First-principles data

Formula  Case  Theory  Remark  O–In bond length [angstrom]  Interatomic distance of the O-Sn bond (substrate to adsorbate) [angstrom]  H-bond distance as acceptor, measured to the H on the donor O [angstrom]
hydroxylated (111)-oriented slab of bixbyite In₂O₃ with 3.4 bridged OH groups per nm²  surface O atom (bonded to In, and to Sn of the adsorbate; accepting an H bond from O; 0.7 Å above the adsorbate-free surface's top heavy atom) beside the adsorbed product of the step O-H* + Sn(NMe2)4 → O-Sn(NMe2)3* + HNMe2, θ = 0.56 nm⁻²  r2SCAN+rVV10  the product may have lower forms  2.11  1.92  1.95